First-principles data

According to r2SCAN meta-GGA, LuHf5Si4 in Amm2 has an electrical resistivity of a square nanowire 8 nm wide at 300 K (r2SCAN) of 61.2 μΩ-cm.

According to r2SCAN meta-GGA, Sc2BiSe in P-6m2 has an electrical resistivity of a square nanowire 8 nm wide at 300 K (r2SCAN) of 59.1 μΩ-cm.

According to r2SCAN meta-GGA, K3In4Bi4 in C2/m, no. 12 has an electrical resistivity of a square nanowire 8 nm wide at 300 K (r2SCAN) of 175.8 μΩ-cm.

According to r2SCAN meta-GGA, Ba3BiO in Pm-3m, no. 221 has an electrical resistivity of a square nanowire 8 nm wide at 300 K (r2SCAN) of 64.0 μΩ-cm.

According to r2SCAN meta-GGA, La3Ni2B2N3 in I4/mmm, no. 139 has an electrical resistivity of a square nanowire 8 nm wide at 300 K (r2SCAN) of 34.2 μΩ-cm.

According to r2SCAN meta-GGA, Mg2InN in P6_3/mmc, no. 194 has an electrical resistivity of a square nanowire 8 nm wide at 300 K (r2SCAN) of 42.3 μΩ-cm.

At the r2SCAN meta-GGA level, rock-salt HfN in Fm-3m shows an electrical resistivity of a square nanowire 8 nm wide at 300 K (r2SCAN) of 21.9 μΩ-cm.

At the r2SCAN meta-GGA level, Pd4Sn in I4/m, no. 87 shows an electrical resistivity of a square nanowire 8 nm wide at 300 K (r2SCAN) of 18.4 μΩ-cm.

At the r2SCAN meta-GGA level, cubic perovskite BaNbO3 in Pm-3m, no. 221 shows an electrical resistivity of a square nanowire 8 nm wide at 300 K (r2SCAN) of 20.6 μΩ-cm.

According to r2SCAN meta-GGA, YHg in Pm-3m, no. 221 has an electrical resistivity of a square nanowire 8 nm wide at 300 K (r2SCAN) of 43.0 μΩ-cm.

According to r2SCAN meta-GGA, LaAg2Zn3 in P6/mmm, no. 191 has an electrical resistivity of a square nanowire 8 nm wide at 300 K (r2SCAN) of 34.7 μΩ-cm.

According to r2SCAN meta-GGA, Y2NiGaGe5 in Amm2, no. 38 has an electrical resistivity of a square nanowire 8 nm wide at 300 K (r2SCAN) of 45.4 μΩ-cm.

According to r2SCAN meta-GGA, LaGeSb in Cmcm, no. 63 has an electrical resistivity of a square nanowire 8 nm wide at 300 K (r2SCAN) of 30.5 μΩ-cm.

According to r2SCAN meta-GGA, Sc3Ni2In3 in P-62m, no. 189 has an electrical resistivity of a square nanowire 8 nm wide at 300 K (r2SCAN) of 22.0 μΩ-cm.

At the r2SCAN meta-GGA level, Ba2Pt in R-3m, no. 166 shows an electrical resistivity of a square nanowire 8 nm wide at 300 K (r2SCAN) of 55.5 μΩ-cm.

At the r2SCAN meta-GGA level, MoB-type WB shows an electrical resistivity of a square nanowire 8 nm wide at 300 K (r2SCAN) of 25.1 μΩ-cm.

According to r2SCAN meta-GGA, Ta5W5Mo2 in P4/mmm has an electrical resistivity of a square nanowire 8 nm wide at 300 K (r2SCAN) of 14.0 μΩ-cm.

According to r2SCAN meta-GGA, MoAlSi in P3_212, no. 153 has an electrical resistivity of a square nanowire 8 nm wide at 300 K (r2SCAN) of 37.4 μΩ-cm.

According to r2SCAN meta-GGA, Ti4TaN5 in I4/m, no. 87 has an electrical resistivity of a square nanowire 8 nm wide at 300 K (r2SCAN) of 24.3 μΩ-cm.

At the r2SCAN meta-GGA level, RbZnSn3 in Cmcm, no. 63 shows an electrical resistivity of a square nanowire 8 nm wide at 300 K (r2SCAN) of 20.8 μΩ-cm.

At the r2SCAN meta-GGA level, Cs2PdAg2 in Immm shows an electrical resistivity of a square nanowire 8 nm wide at 300 K (r2SCAN) of 40.1 μΩ-cm.

According to r2SCAN meta-GGA, Pr2Cu2Sn3 in Cmcm, no. 63 has an electrical resistivity of a square nanowire 8 nm wide at 300 K (r2SCAN) of 63.8 μΩ-cm.

According to r2SCAN meta-GGA, Sr2CaGe2N2 in P2_1/m, no. 11 has an electrical resistivity of a square nanowire 8 nm wide at 300 K (r2SCAN) of 16.5 μΩ-cm.

According to r2SCAN meta-GGA, Mg2ZnAl3 in P6_3/mmc, no. 194 has an electrical resistivity of a square nanowire 8 nm wide at 300 K (r2SCAN) of 18.7 μΩ-cm.

At the r2SCAN meta-GGA level, Sc4As3Se in Cmmm, no. 65 shows an electrical resistivity of a square nanowire 8 nm wide at 300 K (r2SCAN) of 32.3 μΩ-cm.

According to r2SCAN meta-GGA, C40 NbSi2 in P6_222, no. 180 has an electrical resistivity of a square nanowire 8 nm wide at 300 K (r2SCAN) of 33.4 μΩ-cm.

At the r2SCAN meta-GGA level, B19 MgCd shows an electrical resistivity of a square nanowire 8 nm wide at 300 K (r2SCAN) of 14.7 μΩ-cm.

At the r2SCAN meta-GGA level, ZrCuSn in Pnma, no. 62 shows an electrical resistivity of a square nanowire 8 nm wide at 300 K (r2SCAN) of 31.9 μΩ-cm.

At the r2SCAN meta-GGA level, Nb3W in Fm-3m shows an electrical resistivity of a square nanowire 8 nm wide at 300 K (r2SCAN) of 17.9 μΩ-cm.

At the r2SCAN meta-GGA level, La4Zn2O in I4/mmm, no. 139 shows an electrical resistivity of a square nanowire 8 nm wide at 300 K (r2SCAN) of 82.5 μΩ-cm.

At the r2SCAN meta-GGA level, fcc Ca in Fm-3m shows an electrical resistivity of a square nanowire 8 nm wide at 300 K (r2SCAN) of 27.0 μΩ-cm.

According to r2SCAN meta-GGA, MgHfB4 in Immm, no. 71 has an electrical resistivity of a square nanowire 8 nm wide at 300 K (r2SCAN) of 25.3 μΩ-cm.